DFT results

When AgGe2SiP4 [No. 42] is calculated with r2SCAN, the average QTAIM charge of Ag is 0.17 e, the average QTAIM charge of Ge is 0.69 e, the average QTAIM charge of Si is 2.08 e and the average QTAIM charge of P is -0.91 e. We ran r2SCAN on Sr2AgZn5 [No. 63] and found that its silver electric field gradient (Vzz) is 12.3 ×10²¹ V/m² and its EFG asymmetry (Ag) is 0.76.